Q: What does PBEsol give for MgSeO4 (Cmcm)?
A: The shear modulus (Hill average) is 42.23 GPa, the Young's modulus (Hill average) is 103.5 GPa, the Poisson's ratio (Hill average) is 0.226, the longitudinal speed of sound in a polycrystal is 5.606 km/s and the transverse speed of sound in a polycrystal is 3.337 km/s.